First-principles data

At the r²SCAN level, an O atom (bonded to 2 In and 1 Ga; 2.79 Å from the defect) at an O vacancy (charge 0; the missing O was bonded to 2 Ga and 1 Zn; nearest metals Ga at 1.4 Å, Ga at 1.6 Å, Zn at 2.2 Å, Ga at 3.3 Å and In at 3.3 Å) in low-density amorphous InGaZnO₄ (5.24 g/cm³) (remark: not checked against measurements; a learned potential made the glass; with the core hole its sign may differ) shows an O 1s XPS binding energy shift (initial-state approximation) referenced to the mean of all O sites in the defect-free film of -0.23 eV and an initial-state chemical shift of the O 1s XPS binding energy from the same atom's defect-free value of -0.05 eV.
According to r²SCAN, an O atom (neighbours In at 2.08 Å (which has 6 O), In at 2.18 Å (6 O), In at 2.26 Å (6 O), In at 2.63 Å (5 O); 2.6 Å from the defect) at an O vacancy (charge 0; the missing O was bonded to 2 In and 1 Zn; nearest metals In at 1.7 Å, In at 1.9 Å, Zn at 2.1 Å, In at 3.4 Å and In at 3.5 Å) in amorphous In-Ga-Zn oxide (In:Ga:Zn = 10:1:1) (remark: not checked against measurements; a learned potential made the glass; it may ionize in a larger cell; with the core hole its sign may differ) has an O 1s XPS binding energy shift (initial-state approximation) referenced to the mean of all O sites in the defect-free film of -0.08 eV and an initial-state chemical shift of the O 1s XPS binding energy from the same atom's defect-free value of 0.35 eV.